Computed values

With r2SCAN on HSE06 geometries, we obtain for a titanium–calcium defect pair (Ti_Al–Ca_Al) in wurtzite AlN [P6₃mc] (charge -1, spin 1/2, about Cs symmetry, nucleus: Al with 4 N at 1.86 to 1.90 Å, 3.12 Å from the atom with the most spin, mean of 2 alike) (remark: the isotropic part lacks core polarization) an isotropic ²⁷Al hyperfine coupling a of 8.30 MHz and an axial ²⁷Al hyperfine coupling b (A∥ = a + 2b) of 0.97 MHz. With HSE06, we obtain for a chromium-for-aluminum substitution (Cr_Al) in α-Al₂O₃ (charge -2, spin 5/2, about C3 symmetry, nucleus: Al with 6 O at 1.83 to 1.99 Å, 3.24 Å from the atom with the most spin, mean of 3 alike) (remark: the isotropic part lacks core polarization) an isotropic ²⁷Al hyperfine coupling a of 2.16 MHz and an axial ²⁷Al hyperfine coupling b (A∥ = a + 2b) of 0.59 MHz.